crystal, space group, functional, modulus of elasticity in shear [GPa], Young's modulus (Y) [GPa]
BaSrP4N8, Imm2, DFT-r2SCAN, 101, 245